PBE0-D3(BJ) gives gaseous [Be(OH)2]2 a shortest Be-O distance (centre to ligand) of 1.451 Å, a longest Be-O distance (centre to ligand) of 1.583 Å, an intrinsic atomic orbital charge on the central Be of 1.64 e, a Bader charge on the central Be of 1.74 e and a distance between the two central atoms of 2.239 Å.